Computed values

## cubic H6IrNaPb [F-43m]
DD-r²SCANH with spin-orbit coupling results
calculated energy band gap: 3.42 eV